Calculated properties

The band of the Si-H stretch of SiH bonded to three C (5 modes per cell) at the reacting site before the step Si-H* + Hf(NMe2)4 → Si-Hf(NMe2)3* + HNMe2 on hydrogen-terminated Si-face 4H-SiC(0001) surface (one H on each surface Si) (cell area 1.0 nm²) was studied in PBEsol, where its average length of the stretching bonds equals 1.505 Å. the aqueous-phase process [Co(SO4)(H2O)5]⁺ + SO4²⁻ → [Co(SO4)2(H2O)4]⁻ + H2O (ligand, in any protonation state: sulfate) was studied in ωB97M-V/C-PCM//B3LYP-D4 with no outer waters (remark: the same calculation in ωB97M-V/SMD missed its lab check), where its log10 of the complex formation constant at 25 °C equals 24.6. Within r2SCAN, an In atom (bonded to 6 O; 3.95 Å from the defect) at an O vacancy with one H 2.5 Å away (charge -1; as H on metal; the missing O was bonded to 3 In; the metals nearest to the vacant site are In at 1.7 Å, In at 2.0 Å, In at 2.5 Å, In at 3.3 Å and In at 4.0 Å) in amorphous In2O3 (remark: such values missed their lab check, which had only other elements; a learned potential made the glass; it may ionize in a larger cell; metals trap two of the electrons, and in HSE06 such forms are almost never as stable as charge +1) is found to have a quadrupole coupling constant C_Q of ¹¹⁵In of -179 MHz and a quadrupolar asymmetry of 0.60. A pair made of substitutional Lu on the Hf site and interstitial Cu in monoclinic HfO2 (#14) (charge +1, spin 1/2, about C1 symmetry, nucleus: Cu with 4 O at 1.90 to 1.92 Å and 2 Hf at 2.55 Å, part of the defect and with the most spin) was studied in HSE06 (remark: transition-metal guests' couplings missed their lab check; much of the isotropic part may be the PAW potential's error; the orbital term is left out, and may be large), where its ⁶³Cu isotropic hyperfine constant equals -377 MHz. Within r2SCAN, O interstitial near the o-Hf0.5Zr0.5O2(100)/a-SiO2 interface (0.4 Å into the orthorhombic Hf0.5Zr0.5O2 from interface 1, bonded to 1 Hf + 2 O at charge +2, bonded to 1 Hf + 1 Si + 1 Zr at charge -2) (remark: one site in one model; shallow levels aren't counted; the defect moves or rebonds away from this site) is found to have a stable charge state (EF at VBM of orthorhombic Hf0.5Zr0.5O2) of 2 e and a stable charge state with the Fermi level at the CBM of orthorhombic Hf0.5Zr0.5O2 of -2 e. 2H-MoS2 (P63/mmc) with Te on 1% of the S sites (3.7×10²⁰ cm⁻³) (bulk layered crystal, periodic array of neutral dopants, at the undoped r2SCAN+rVV10 lattice, no spin-orbit coupling) was studied in r²SCAN on r²SCAN+rVV10 geometries (remark: not checked against measurements), where its energy of the K conduction-band valley above the conduction-band minimum (undoped host) equals 0.064 eV and its Δ(E_K − E_CBM) of the conduction valley at K on doping equals 0.023 eV. Within r2SCAN, Ni replacing Ti at the coherent interface between C54-TiSi2(001) and O-terminated α-quartz SiO2(0001) (0.59 nm² per solute atom, 1:1 coincidence of surface unit cells, 0.1° in-plane rotation, strain in SiO2 of -2.9% and -3.4%, a-axis shortest and c-axis longest) (remark: not checked against measurements; an idealized interface, with no sites tried inside the SiO2) is found to have a lowest segregation energy, referenced to a substitutional site in bulk TiSi2 (negative values favour segregation) of -1.38 eV. A pair made of substitutional C on the O site and interstitial Li in α-quartz SiO2 (spin-polarized, total moment 1 μB at charge state +2 and 2 μB at charge state +1, not the lowest-energy structure but a metastable one at charge state +1) was studied in HISS (remark: one charge is never the lowest (negative U); the pair isn't bound at some charges; from an extrapolated curve; such values missed their lab check), where its E(q = +1, Req of q = +2) − E(q = +1, Req of q = +1) equals 3.82 eV. Within HSE06 ΔSCF, an In atom (bonded to 5 O at 2.05 to 2.32 Å; 2.2 Å from the defect's centre; 3.8 Å into the amorphous In3GaZn2O8 from the interface) at an O vacancy with added 2 H (charge +4; 2.1 Å into the amorphous In3GaZn2O8 from the interface) in a stack of amorphous HfO2 on amorphous In3GaZn2O8 (remark: atoms' shifts narrowly missed their lab check; one small model of the interface; includes a wider rearrangement of the stack; the passivant doesn't stay bonded at the defect) is found to have a ΔBE (In 3d, same atom, with defect minus without) of 1.38 eV. S adsorbed on Ni/Si-terminated NiSi(010) (b<a<c axes, S at 1.7 atoms per nm², energetically preferred site) was studied in rev-vdW-DF2, where its largest atomic displacement in the host lattice equals 0.11 Å and its elastic energy of the host crystal equals 0.10 eV. a gallium vacancy near the interface of HfO2 with the (0001) surface of GaN (GaN side of interface 1, the Ga-face (0001) of GaN facing HfO2, 3.5 Å in, 4 N neighbours) was studied in HSE06 (remark: one site in one model; includes a wider rearrangement of the stack; a broken-symmetry spin state; this method missed its lab check), where its effective U for charge state 0 equals -0.85 eV. a bilayer of ZrSSe (S-Zr-Se from the bottom) on GaSe in AbbA AbC stacking (site letters run upward, cations lowercase and anions uppercase, layers constrained to equal in-plane lattice constants) was studied in rev-vdW-DF2 (remark: not checked against measurements; sensitive to the choice of valence shells), where its energy difference from the AbbA BcA-stacked bilayer equals 68.61 meV per unit cell and its spacing of the atomic planes bounding the van der Waals gap equals 3.622 Å. Within r2SCAN, an O atom (bonded to 1 In, 1 Ga and 1 Zn; 2.70 Å from the defect) at an O vacancy holding one H (charge -1; as H on metal; the missing O was bonded to 2 In and 1 Ga; nearest metals In at 1.6 Å, Ga at 2.4 Å, In at 2.4 Å, Ga at 2.8 Å and Zn at 3.1 Å) in amorphous In-Ga-Zn-O (In:Ga:Zn = 2:3:1) (remark: not checked against measurements; a learned potential made the glass; metals trap two of the electrons, and in HSE06 such forms are almost never as stable as charge +1; without the cell's charged background, about 0.2 eV higher per unit of positive charge; with the core hole its sign may differ) is found to have an initial-state oxygen 1s core-electron binding energy minus its mean value in the film without defects of -0.20 eV and an initial-state chemical shift of the O 1s XPS binding energy from the same atom's defect-free value of 0.15 eV. Within r²SCAN on HSE06 geometries, substitutional Co on the Hf site in HfZrO4 (#7) (polar orthorhombic phase, Hf and Zr in alternate (001) planes, charge -1, spin 2, about C1 symmetry, nucleus: O with 1 Hf at 2.10 Å, 2 Zr at 2.11 to 2.23 Å and 1 Co at 2.22 Å, 2.22 Å from the atom with the most spin) (remark: in a test radical the isotropic part was over 25% off the all-electron value) is found to have an isotropic hyperfine interaction with the oxygen-17 nucleus of -10.6 MHz and an electron–nuclear dipolar coupling constant T for ¹⁷O (A∥ = A_iso + 2T) of -3.84 MHz. An O atom (neighbours Ga at 1.84 Å (which has 3 O), Ga at 1.84 Å (4 O), Ga at 1.92 Å (5 O); 3.07 Å from the defect) at an O vacancy (charge +1; the missing O was bonded to 2 Ga and 1 Zn; nearest metals Ga at 1.6 Å, Ga at 2.0 Å, Zn at 2.4 Å, Zn at 3.1 Å and Zn at 3.2 Å) in amorphous GaZnO_x (Ga/Zn = 1/1) was studied in LAK on r²SCAN geometries (remark: not checked against measurements; a learned potential made the glass; this form is never the stable one in HSE06), where its ¹⁷O isotropic hfcc equals -49.2 MHz, its ¹⁷O hyperfine tensor eigenvalue closest to zero equals -37.3 MHz, its ¹⁷O hyperfine tensor eigenvalue of second-largest magnitude equals -37.8 MHz and its largest-magnitude principal component of the oxygen-17 hyperfine interaction equals -72.5 MHz. SiH3 adsorbed on Cl-precovered (9.5 nm⁻²) Si-terminated NiSi2(111) (surface cell area 1.15 nm²) was studied in r²SCAN+rVV10//rev-vdW-DF2 (remark: the same calculation in rev-vdW-DF2 missed its lab check on clean surfaces; the surface itself rearranges; the layer rearranges into a higher form than its reference, and a lower one may exist), where its formation energy with SiH4(g) and H2(g) as reference states equals 0.46 eV and its adsorption energy relative to that on the clean surface (positive = destabilized) equals 1.21 eV. Within r2SCAN, an O atom (bonded to 1 In, 1 Ga and 1 Zn; 3.59 Å from the defect) at an O vacancy (charge 0; the missing O was bonded to 1 Ga and 2 Zn; nearest metals Zn at 1.6 Å, Ga at 1.6 Å, Zn at 2.1 Å, Zn at 3.3 Å and Ga at 3.3 Å) in amorphous In-Ga-Zn-O (In:Ga:Zn = 1:1:2) (remark: such values missed their lab check; a learned potential made the glass; includes a lasting rearrangement of the glass) is found to have a nuclear quadrupole coupling constant C_Q of ¹⁷O of 5.81 MHz and a quadrupolar asymmetry of 0.61. Within scalar-relativistic MP2, an isolated La⁰–Pb⁰ atom pair (energies in the center-of-mass system, collision at zero impact parameter, lowest state found) (remark: not checked against measurements; lacks spin-orbit coupling, which matters here) is found to have a distance of closest approach r0 at E = 1 eV of 2.253 Å, a distance of closest approach r0 at E = 30 eV of 1.662 Å and a distance of closest approach r0 at E = 100 eV of 1.337 Å. An O atom (neighbours In at 2.06 Å (which has 5 O), Zn at 2.13 Å (5 O), In at 2.15 Å (6 O), In at 2.29 Å (7 O)) in amorphous In-Ga-Zn-O (In:Ga:Zn = 4:1:1) (melt-quench model no. 7, without defects, 1 eV smearing, energy calibration from the experimental ZnO peak position) was studied in r²SCAN with half a core hole (remark: not checked against measurements; a learned potential made the glass), where its σ_peak (O K-edge absorption, 1st of 2 peaks) equals 1.19 Mb and its σ_abs at O K-edge peak 2 of 2 equals 0.98 Mb. P substituting for Al at the coincidence interface of NiAl(110) with N-terminated wurtzite AlN(000-1) (substituting for Al 2.8 Å from the interface plane, one solute atom per 0.93 nm², matched at 8:11 surface cells, rotated by 12.4°, AlN strained by 3.7% and -2.7%) was studied in r2SCAN (remark: not checked against measurements; an idealized interface, with no sites tried inside the AlN), where its ΔE_seg from a substitutional site in bulk NiAl (negative = attractive) equals -0.77 eV. Within TASK, interstitial B near the interface of amorphous Al2O3 on amorphous InGa3Zn2O8 (1.4 Å into the amorphous InGa3Zn2O8 from interface 2, bonded to 4 O at charge +3, bonded to 1 Ga + 2 O at charge +1) (remark: one site in one model; shallow levels aren't counted; includes a wider rearrangement of the stack; the defect moves or rebonds away from this site; its depth differs with its charge) is found to have a stable charge state q at EF = EV (amorphous InGa3Zn2O8) of 3 e and a q at EF = E_CBM of amorphous InGa3Zn2O8 of 1 e. Within r2SCAN, an O atom (bonded to 1 In, 1 Ga and 1 Zn; 3.06 Å from the defect) at an O vacancy (charge +2; the missing O was bonded to 1 In, 1 Ga and 1 Zn; nearest metals In at 2.2 Å, Ga at 2.5 Å, Zn at 2.7 Å, Zn at 2.7 Å and In at 3.5 Å) in amorphous In-Ga-Zn-O (In:Ga:Zn = 3:2:1) (remark: such values missed their lab check; a learned potential made the glass) is found to have a nuclear quadrupole coupling constant C_Q of ¹⁷O of 5.73 MHz and a quadrupolar asymmetry of 0.49. in-plane Re diffusion in the Σ5 (310)/[001] symmetric tilt GB of BCC Mo was studied in RPBE (remark: the same calculation in r2SCAN missed its lab check), where its segregation energy, E_seg, with respect to the most stable bulk site in Mo (negative for attraction) equals -0.17 eV. the reaction Mo((CH3)3CN)2(CH3NCH2)(N(CH3)2)* → Mo((CH3)3CN)2(N(CH3)2)* + CH3NCH2* on Si-terminated Mo5Si3(110) was studied in rev-vdW-DF2 (remark: this method missed its lab check; the barrier may be too low, as DFT didn't follow the whole path), where its transition-state energy relative to the adsorbed reactant equals 0.22 eV. Si3H8 adsorbed on Si-terminated MnP-type RhSi(011) (axes b < a < c) precovered with 4.4 PF3 per nm² (1.58 nm² cell) was studied in RPBE//rev-vdW-DF2 (remark: the same calculation in rev-vdW-DF2 missed its lab check on clean surfaces; it may split as it lands), where its chemisorption or physisorption energy (negative if bound) equals 0.19 eV. A freestanding 0.67 nm thick membrane with (100) surface orientation, made of NbP (#109) (4 layers of atoms, upper face decorated with ordered chlorine adatoms at an areal density of 2.6 nm⁻²) was studied in r2SCAN, where its separation of atomic planes 1 and 2 from the top after relaxation equals 1.551 Å, its separation of atomic planes 2 and 3 from the top after relaxation equals 1.742 Å and its separation of atomic planes 3 and 4 from the top after relaxation equals 1.554 Å. the encounter complex in the gas-phase protolytic reaction of TiBr4 with CH3CH2OH yielding Ti(CH3CH2O)Br3 and HBr (total electron spin 0) was studied in ωB97M-V//ωB97X-D3(BJ) (remark: not checked against measurements), where its enthalpy at 298 K with respect to the infinitely separated reactants equals -50.3 kJ/mol. Within ωB97X-D3(BJ), the gas-phase protolysis Rh(CH2CHCH2)(CO)2 + HBr → RhBr(CO)2 + CH3CHCH2 is found to have a reacting Rh-C bond length in reactant 1 of 2.17 Å, a Mayer bond order (MBO) of the reactive Rh–C bond in the first reactant of 1.51, a first reactant's Hirshfeld charge on rhodium of 0.16 e, a d(H–Br) of the reacting bond in the second reactant of 1.42 Å and a Mayer bond order of the reacting H-Br bond in the second reactant of 0.99. An O atom (in CO; bonded to C; one of 2 alike) of the adsorbed product of the step Co(C5H5)(CO)* → Co(C5H5)* + CO* (earlier: CoCp(CO)2 dissociates at its bond to CO) on bare Cu(111) (coverage 1.14 per nm²) was studied in RPBE ΔSCF on r²SCAN+rVV10 geometries (remark: its lab check passed, but had no case like this; may be in another magnetic state; the product may have lower forms), where its binding energy of the O 1s photoemission line (zero at the Fermi level, calibrated using one measured line) equals 531.34 eV. The ligand transfer F* + Al(CH3)3 → CH3* + AlF(CH3)2, which hands CH3 to a top Y atom (originally bonded to 3 O and 3 F) on Y2O3(111) (bixbyite, Ia-3, fluorinated surface, 3.1 F/nm²) (1.94 nm² surface cell) was studied in RPBE//r²SCAN+rVV10 (remark: not checked against measurements; the reagent may bind far more strongly at the surface's O), where its adsorption energy before reaction (negative if bound) equals -0.56 eV. Within RPBE on rescaled r²SCAN geometries, interstitial I in IrAl (#221) (in equilibrium with I2 at 1 bar, compound phases excluded) (remark: not checked against measurements; the real crystal is probably full of vacancies, unlike this ideal one; the small cell strains the interstitial, raising its energy) is found to have a log10 of the equilibrium concentration of dissolved I in atoms per host atom at 100 °C of -180.3, a log10 of the equilibrium concentration of dissolved I in atoms per host atom at 400 °C of -102.0 and a log10 of the equilibrium concentration of dissolved I in atoms per host atom at 800 °C of -65.6. Within r2SCAN, Sc migration by the vacancy mechanism in RuAl (Pm-3m) (starting from Sc on Ru's site and a vacancy of Ru, whose lowest pair has Sc moved to Al's site) (remark: not checked against measurements; an upper bound; activation energies built on it missed their lab check) is found to have a migration barrier in all three dimensions of 2.18 eV and an energy of the highest solute–vacancy exchange transition state above the lowest-energy solute–vacancy pair of 1.65 eV.